Simulation summary

1. aqueous cleavage of the Si-N bond of Si(OPO(OH)2)(OH)2-NHSiH3 (a cluster model of nitride in phosphoric acid) by H3PO4, 3 further explicit waters, etchant at 1 mol/L, associative path: PBE0-D3(BJ)/SMD//B3LYP-D4 (remark: this method missed its lab check; ωB97M-V's Si-N barriers are far below those from measured etch rates) Gibbs free energy barrier at 25 °C (largest rise from the reactants or any preceding minimum) 27.7 kJ/mol, log10 of the reaction rate per bond in 1/s from the Eyring equation at 25 °C with 1 M etchant 7.9
2. Mo atom at an interstitial site inside a suspended 2H-WSe2 monolayer: rev-vdW-DF2 (remark: the same atoms are lower as another defect; such values missed their lab check) ε(+/0) − Ev 0.27 eV, Ec − ε(+/0) 1.33 eV, absolute (+1/0) transition level (vacuum level = 0) -5.04 eV, ε(0/−) − Ev 1.56 eV, Ec − ε(0/−) 0.04 eV, absolute (0/-1) transition level (vacuum level = 0) -3.75 eV
3. the reaction AlHF2* → AlF2* + H* on Al-terminated RuAl(100): harmonic transition-state theory on optB88-vdW//rev-vdW-DF2 (remark: the same calculation in rev-vdW-DF2 missed its lab check on barriers) log10(kf/s⁻¹) at 200 °C 1.6, log10(kf/s⁻¹) at 300 °C 3.7, log10(kf/s⁻¹) at 400 °C 5.1, log₁₀(k_−1/s⁻¹), reverse step, per site with θ = 1 for each reacting adsorbate, T = 300 °C 8.4, log₁₀ of the surface reaction probability per collision from the gas phase at 300 °C 0.0
4. AlAs4In3 (#215), Sb(As) center, an ordered alloy: HSE06 only thermodynamically stable charge state 0.00 e
5. gaseous TiCl3(NC4H8), name: trichloro(pyrrolidino)titanium: B2GP-PLYP-D3(BJ)//ωB97X-D3(BJ) (remark: not checked against measurements; the ion is at best metastable) ionization energy (adiabatic) 8.51 eV
6. reaction of Ru(acac)3* with O* on Ru(10-15) to give Ru(CH3C(O)CHC(CH2)O)(acac)2* and OH*, acac: acetylacetonate: r2SCAN+rVV10//rev-vdW-DF2 (remark: the same calculation in rev-vdW-DF2 missed its lab check) activation energy relative to the separately adsorbed reactants 1.06 eV
7. W substituting for In, with extra H, close to the interface of amorphous Al2O3 with bixbyite-type In2O3(001), 6.6 Å into the bixbyite In2O3 from interface 1: r2SCAN (remark: one site in one model; the passivant doesn't stay bonded at the defect; an unsure charge correction; not checked against measurements) binding energy EB of H (free-atom reference, εF = E_VBM of cubic bixbyite In2O3, positive for exothermic binding) 4.03 eV, binding energy relative to an isolated H atom with the Fermi level at midgap of bixbyite In2O3 (positive = bound) 3.20 eV, binding energy with respect to free atomic hydrogen for a Fermi level at the conduction-band edge of bixbyite-type In2O3 (positive means favourable) 2.37 eV
8. Ni/Si-terminated NiSi(111) with adsorbed SiF2: detailed balance with unit sticking on rev-vdW-DF2 (remark: this method missed its lab check on binding energies; some starts fell apart, so it may be short-lived) log10 of the thermal desorption rate constant k_des in s⁻¹ at 200 °C -4.4, log10 of the thermal desorption rate constant k_des in s⁻¹ at 300 °C -0.7, log10 of the thermal desorption rate constant k_des in s⁻¹ at 400 °C 1.8